{"formula": "pyroxene-type BiGaO3", "xc": "r²SCAN+rVV10", "mass density [g/cc]": 7.93, "energy above the convex hull of competing phases [meV/atom]": 16, "cohesive energy E_c [eV per atom]": 4.57}
{"formula": "tetragonal Ru2Be2Ga", "sg": "P4/mbm", "xc": "r2SCAN", "enthalpy of formation [eV per atom]": -0.4}
{"formula": "cubic Pb8Ti7SnO24", "sg": "Pm-3m", "xc": "HSE06", "bandgap calculated with spin–orbit coupling (SOC) [eV]": 2.79, "mass density [g/cc]": 8.46, "energy above the convex hull of competing phases [meV/atom]": 56}
{"formula": "HP-bismuth sesquioxide", "xc": "DD-RSH-CAM with spin-orbit coupling", "computed band gap [eV]": 3.0, "measured": "Bi2O3 (α): band gap = 2.85 eV (indirect)"}